InZnPSe (R3m) / AMSET without the carriers' screening of phonons (r²SCAN's bands fitted to HSE06's, with spin-orbit coupling) / hole mobility at 600 K (AMSET): 27 cm² V⁻¹ s⁻¹ / AMSET-calculated p-type power factor maximized over carrier concentration at 600 K: 18.0 μW/(cm K²) / S (AMSET, p = 10¹⁹ cm⁻³, T = 600 K): 383 uV/K / maximum p-type thermoelectric figure of merit at 600 K (assumed κL): 0.54 / AMSET-calculated p-type mobility at 600 K along the axis with the second-highest mobility: 35 cm² V⁻¹ s⁻¹ / intrinsic hole–polar-phonon scattering rate at 600 K: 102.3 per ps
Ni5SrP2 (Immm) / DFT (r2SCAN) / modulus of rigidity: 62 GPa / elastic modulus: 159 GPa
Ca4Se3 (Pm-3m) / r²SCAN+rVV10 / V/N: 29 A^3/atom
DyICl2 (C2/m) / hybrid DFT (HSE06) (remark: 4f levels left out) / computed lowest direct bandgap: 4.63 eV